Computed values

r²SCAN+rVV10 run on non-crystalline GeS2, one CH4 molecule, at one cell's bottleneck, in a ring of 12 Ge and 12 S atoms, centred 2.61 Å from the nearest atom of the undisturbed glass, closest contact H to S 2.55 Å, at the transition state (remark: a learned potential made the glass) finished: 13th highest harmonic vibrational wavenumber of the guest in the rigid glass = 160 cm-1, 14th highest harmonic vibrational wavenumber of the guest in the rigid glass = 150 cm-1
r²SCAN+rVV10 run on silicon-rich amorphous SiN:H containing 13 at.% hydrogen (modeled as Si52N56H16), one N2 molecule, most favorable site in one cell, center to nearest glass atom 2.39 Å before insertion, shortest contact after insertion 2.32 Å for N–H, no thermal motion (remark: the glass is a bond-switching model; for the intact gas, which may also react with the glass) finished: harmonic wavenumber ν̃ of the highest-frequency guest mode in a rigid glass matrix = 2450 cm-1, 2nd highest guest harmonic frequency in the frozen-host approximation = 220 cm-1, rigid-host harmonic frequency ω of guest mode 3 (in descending order of frequency) = 180 cm-1, 4th highest harmonic vibrational wavenumber of the guest in the rigid glass = 130 cm-1, 5th highest harmonic vibrational wavenumber of the guest in the rigid glass = 120 cm-1, 6th highest harmonic vibrational wavenumber of the guest in the rigid glass = 70 cm-1